DFT results

Crystal; Symmetry; Method; Result; observed
hexagonal FeGe; P6/mmm; r2SCAN meta-GGA; "density 7.27 g/cm^3; cohesive energy of the solid 4.26 eV atom⁻¹; total DOS at the Fermi energy 0.642 per eV per atom"; -
Ir2NiFe; I-4m2, No. 119; r2SCAN meta-GGA; "density 16.08 g/cm^3; energy above the lowest-energy combination of other phases 52 meV/atom; cohesive energy of the solid 5.96 eV atom⁻¹; total DOS at the Fermi energy 0.76 per eV per atom"; -
copper(III) oxide (Cu2O3); Cmmm, No. 65; r2SCAN meta-GGA; "density 5.89 g/cm^3; cohesive energy of the solid 3.81 eV atom⁻¹; total DOS at the Fermi energy 0.215 per eV per atom"; -
Ni3GeS5; P3m1, No. 156; r²SCAN+rVV10; "density 4.57 g/cm^3; energy above the lowest-energy combination of other phases 28 meV/atom; cohesive energy of the solid 4.25 eV atom⁻¹; total DOS at the Fermi energy 0.04 per eV per atom"; -
TaSnGaS5; P-1, No. 2; r²SCAN+rVV10; "density 4.91 g/cm^3; energy above the lowest-energy combination of other phases 49 meV/atom; cohesive energy of the solid 4.61 eV atom⁻¹; total DOS at the Fermi energy 0.27 per eV per atom"; -
RaMn2N2; P-3m1; r2SCAN meta-GGA; "density 7.77 g/cm^3; energy above the lowest-energy combination of other phases 168 meV/atom; cohesive energy of the solid 3.94 eV atom⁻¹; total DOS at the Fermi energy 0.25 per eV per atom"; -
KGaO2; R3; r2SCAN meta-GGA; "density 3.42 g/cm^3; cohesive energy of the solid 4.31 eV atom⁻¹"; KGaO2 (Pbca): density 3.78 g/cm³
Sn3Hf4Ni5Ac4Sb2F10; P3m1, No. 156; HSE06 hybrid DFT; "density 9.18 g/cm^3; energy above the lowest-energy combination of other phases 22 meV/atom"; -